RbK2I3 (space group #164), (11-20)-oriented surface, film 12.6 angstroms in thickness by vdW-DF3-opt2 (remark: doubtful: it includes the strain energy of another functional's geometry) => specific surface energy 0.25 J m⁻²
CaNi3O4 (space group #223), neutral vacant O site (Va_{O}), cell size N_atoms = 32 by DFT-r2SCAN => DOS within ~0.4 eV of E_F 0.379 states/eV per atom
LaBSiO5 stillwellite (space group #144), neutral native Si interstitial (Si_{i}), vs. pure elements, 24 atoms/cell by DFT-r2SCAN => formation energy E_f 5.49 eV
TaMoFe4 (space group #164), (10-10)-oriented surface, film 8.1 angstroms in thickness by DFT-r2SCAN (remark: doubtful: it includes the strain energy of another functional's geometry) => specific surface energy 2.76 J m⁻²
Mg3Rh2NiIn3 (space group #189), (10-10)-oriented surface, film 19.6 angstroms in thickness by r²SCAN+rVV10 => vacuum work function 4.20 eV
Si4C3Ge (space group #31) by DFT (LDA) => DOS within ~0.4 eV of E_F 0.126 states/eV per atom
Mg3Rh2Zn4 (space group #12), (001)-oriented surface, film 7.7 angstroms in thickness by DFT-HSE06 => vacuum work function 3.18 eV
Ti7Co3 (space group #186), neutral Ti-on-Co antisite defect (Ti_{Co}), cell size N_atoms = 40 by DFT-r2SCAN => average outward displacement of the defect's nearest neighbors 0.213 angstrom, maximum displacement of a host atom from its unrelaxed position 0.484 angstrom
KHBr2 (space group #140) by DFT-HSE06 => lattice parameter a 7.420 angstrom, cell parameter along the c axis 8.394 angstrom, ρ 2.873 g/cm^3, mean nearest-neighbour (NN) spacing 2.145 angstrom, shortest interatomic distance d_min 1.699 angstrom
RbK2NbO4 (space group #121), (100)-oriented surface, film 8.9 angstroms in thickness by DFT-HSE06 => calculated VBM–CBM gap 3.80 eV
Ti4GaC2Se (space group #187), (11-20)-oriented surface, film 7.8 angstroms in thickness by DFT-r2SCAN => vacuum work function 3.47 eV
CoAl (space group #156), (11-20)-oriented surface, film 5.3 angstroms in thickness by PBEsol+DMFT => largest local d moment surviving at long times in the paramagnet 1.103 Bohr magnetons, largest instantaneous d-shell moment m_inst 1.669 Bohr magnetons, quasiparticle mass renormalisation 2.560
ZrTaIr2 (space group #123), (110)-oriented surface, film 4.2 angstroms in thickness by DFT-r2SCAN => DOS within ~0.2 eV of E_F 0.975 states/eV per atom
V9Ir (space group C2/m), (100) surface, 12.0 Å film by r²SCAN+SOC => DOS within ~0.2 eV of E_F 1.273 states/eV per atom
Ti3Ta3C4Si2 (space group P-3m1), neutral Si vacancy, 48-atom cell by DFT-HSE06 => DOS within ~0.4 eV of E_F 0.289 states/eV per atom
CoIn2 (space group #70) by PBEsol+DMFT => largest local d moment surviving at long times in the paramagnet 0.362 Bohr magnetons, largest instantaneous d-shell moment m_inst 1.423 Bohr magnetons, quasiparticle mass renormalisation 1.509
Ti4RhCo (space group #123), (101)-oriented surface, film 11.4 angstroms in thickness by DFT (LDA) (remark: doubtful: it includes the strain energy of another functional's geometry) => specific surface energy 2.74 J m⁻²
CoCl3 (space group #148), 2D sheet, 2 ML by rev-vdW-DF2 => cleavage energy E_cl 0.25 J m⁻²
Pt5Al (space group #123) by MEAM (force field) => Voigt–Reuss–Hill shear modulus 66.41 GPa, VRH-averaged elastic modulus E 184.0 GPa, elastic constant C11 355.4 GPa, elastic constant C12 205.9 GPa, elastic constant C13 237.8 GPa, elastic constant C33 343.0 GPa
ordered LaRh2Ge1.5Si0.5 (space group #115), neutral Ge-on-Rh antisite defect (Ge_{Rh}) (site 1 of 3), cell size N_atoms = 40 by DFT-r2SCAN => average outward displacement of the defect's nearest neighbors 0.080 angstrom, maximum displacement of a host atom from its unrelaxed position 0.080 angstrom
Sn2Sb2Te5 (space group #164), neutral vacant Te site (Va_{Te}) (next to 3 Sb), cell size N_atoms = 36 by DFT (LDA) => calculated highest occupied to lowest unoccupied eigenvalue gap 0.000 eV
Pd6SnTe2 (space group #189), P-on-Te substitution (P_{Te}), 1 in every 6 substituted by DFT-PBEsol => DOS within ~0.4 eV of E_F 0.436 states/eV per atom
Cu2ZnAl2 (space group #59), (100)-oriented surface, film 6.1 angstroms in thickness by r²SCAN+rVV10 (remark: doubtful) => vacuum work function 4.58 eV
ordered Ba0.5Ca0.5 (space group #129), (100)-oriented surface, film 7.0 angstroms in thickness by PET-OMat-S (machine-learned potential) => specific surface energy 0.32 J m⁻²